Computed values

- ordered Al0.75Ga0.25GeSe (Pm): r2SCAN+D3(BJ) mean distance from Ga to its 4 nearest neighbours 2.480 Å, mean distance from Al to its 4 nearest neighbours 2.458 Å
- ordered Sc0.1Ga0.1Al0.8N (Cm): HSE06 hybrid DFT mean distance from Ga to its 4 nearest neighbours 1.961 Å, mean distance from Sc to its 4 nearest neighbours 2.058 Å
- Al3Ga3PAs2Sb3 (Cm): HSE06 hybrid DFT mean distance from Ga to its 4 nearest neighbours 2.535 Å, mean distance from Al to its 4 nearest neighbours 2.567 Å
- ordered Al0.5Ga0.5Te0.25Se0.25S0.5 (Cm): r2SCAN+D3(BJ) mean distance from Ga to its 4 nearest neighbours 2.476 Å, mean distance from Al to its 4 nearest neighbours 2.436 Å
- Sr3AlGaAs4 (C2): HSE06 hybrid DFT mean distance from Ga to its 4 nearest neighbours 2.513 Å, mean distance from Al to its 4 nearest neighbours 2.491 Å
- In3GaTeSe2S (P2/m): HSE06+D3 mean distance from Ga to its 4 nearest neighbours 2.498 Å, mean distance from In to its 4 nearest neighbours 2.689 Å
- AgGaTe2 (P21/c): HSE06 hybrid DFT mean distance from Ga to its 4 nearest neighbours 2.645 Å
- SrCaCo4GaB3 (C2): r2SCAN meta-GGA mean distance from Ga to its 4 nearest neighbours 2.263 Å, mean distance from B to its 4 nearest neighbours 2.004 Å
- Sr3Ga2As4 (C2/c): HSE06 hybrid DFT mean distance from Ga to its 4 nearest neighbours 2.509 Å
- ordered In0.75Ga0.25S (Cm): r2SCAN+D3(BJ) mean distance from Ga to its 4 nearest neighbours 2.430 Å, mean distance from In to its 4 nearest neighbours 2.567 Å
- Cu2GaFeS4 (C2): r2SCAN meta-GGA (remark: doubtful: two programs disagree under PBEsol) mean distance from Ga to its 4 nearest neighbours 2.290 Å
- In6Al3GaP10 (C2): HSE06 hybrid DFT mean distance from Ga to its 4 nearest neighbours 2.407 Å, mean distance from Al to its 4 nearest neighbours 2.400 Å
- monoclinic Ga2S3 (Cc): r2SCAN meta-GGA mean distance from Ga to its 4 nearest neighbours 2.293 Å
- ordered In0.5Ga0.5As (Cmmm): HSE06 hybrid DFT mean distance from Ga to its 4 nearest neighbours 2.483 Å
- In2AlGaP2As2 (P2): HSE06 hybrid DFT mean distance from Ga to its 4 nearest neighbours 2.439 Å, mean distance from Al to its 4 nearest neighbours 2.433 Å
- InGa4BP6 (Cm): HSE06 hybrid DFT mean distance from Ga to its 4 nearest neighbours 2.364 Å
- ordered In0.75Ga0.25As (Amm2): HSE06 hybrid DFT mean distance from Ga to its 4 nearest neighbours 2.515 Å
- InGaB4As6 (Cm): r2SCAN meta-GGA mean distance from Ga to its 4 nearest neighbours 2.432 Å, mean distance from In to its 4 nearest neighbours 2.539 Å
- In3AlGaSbAs4 (Cm): r2SCAN meta-GGA mean distance from Ga to its 4 nearest neighbours 2.537 Å, mean distance from Al to its 4 nearest neighbours 2.489 Å
- ordered MgAl1.5Ga0.5Te4 (C2): HSE06 hybrid DFT mean distance from Ga to its 4 nearest neighbours 2.640 Å, mean distance from Al to its 4 nearest neighbours 2.630 Å
- InAl2Ga2BP6 (Cm): HSE06 hybrid DFT mean distance from Ga to its 4 nearest neighbours 2.386 Å, mean distance from Al to its 4 nearest neighbours 2.347 Å
- AlGa4Sb3Se3 (Pmm2): r2SCAN meta-GGA mean distance from Ga to its 4 nearest neighbours 2.551 Å
- InGaSe3 (Cc): r2SCAN meta-GGA mean distance from Ga to its 4 nearest neighbours 2.437 Å
- ScInGa2Al3N7 (Cm): r2SCAN meta-GGA mean distance from Ga to its 4 nearest neighbours 1.963 Å, mean distance from In to its 4 nearest neighbours 2.141 Å